[PET-OMat-S (machine-learned potential)] Au5Ag3Sn8 [P-3m1, trigonal]: ΔEf = -0.14 eV/atom
[LDA] CuCo2BiO4 [C2/m, monoclinic], at a pressure of 10 GPa: calculated VBM–CBM gap = 0.00 eV